{"compound": "bare W(110)", "system": "surface W atom (bonded to 10 W, and to 2 C of the adsorbate; level with the adsorbate-free surface's top heavy atom; one of 2 alike) beside intact adsorbed RuCp2, coverage 0.88 per nm²", "method": "RPBE ΔSCF on r2SCAN+rVV10 geometries", "remark": "its lab check passed, but had no case like this; partly dissociated, with a bond stretched by over 18%", "W 4f7/2 core-level binding energy relative to E_F (calibrated against one experimental peak) [eV]": 31.09, "ΔBE(W 4f7/2) vs. the substrate peak [eV]": -0.30}